Ag2 Al1 Ga4 (R-3m)
functional: r2SCAN
bare conduction-electron plasma energy Ep: 7.75 eV
minimum unscreened ħω_p over polarizations: 5.71 eV
lowest plasmon frequency: 12.58 eV
LSPR quality factor −ε′/ε″ (λ = 633 nm): 0.92
solar energy absorption of an opaque layer: 17 %
T_vis of a 10 nm film: 12 %

YNbON2 (Pmc21)
functional: r2SCAN
energy above the hull (EAH): 64 meV atom⁻¹
cohesive energy (E_coh): 6.69 eV/atom
ρ_calc: 5.75 g/cc

Co1 Mg14 Mn1 O16 (P4/mmm)
functional: r²SCAN+U
B0: 168 GPa

S1 Se7 Y4 (P1)
functional: r²SCAN with spin–orbit coupling
spin splitting ΔEVB: 0.00 meV
spin-splitting parameter α of the valence band: 0.23 eV Å
spin-orbit-induced spin splitting in the conduction band: 0.00 meV

AgGaSn3 (C2/m)
functional: r2SCAN
plasma frequency ωp: 4.61 eV
Fermi-surface rms average of vF: 7.66 ×10⁵ m/s
ρ·λ: 19.1 ×10⁻¹⁶ Ω m²
lowest Drude plasma frequency: 4.13 eV
maximum Drude plasma frequency: 5.22 eV
product of resistivity and electron mean free path along the most favourable axis: 15.1 ×10⁻¹⁶ Ω m²

C32H26CuN8O10 (P-1)
functional: r²SCAN+rVV10
cell volume per atom: 9.8 Å3/atom

Au2 Cu4 Pt1 (I4/mmm)
functional: r2SCAN
reflectance (λ = 450 nm): 59 %
reflectance (λ = 550 nm): 59 %
reflectance (λ = 633 nm): 64 %
reflectance (λ = 650 nm): 65 %

F4 Li1 U1 (C2/c)
functional: r²SCAN+U
me* (DOS): 0.70 m_e
effective DOS Nc (T = 300 K): 1.5e+19 cm^-3
energy separation to the next conduction band of the same spin: 0.15 eV
valence band DOS mass: 45 m_e
NV (300 K): 7.5e+21 cm^-3
VB1–VB2 splitting in the spin channel of the VBM: 0.00 eV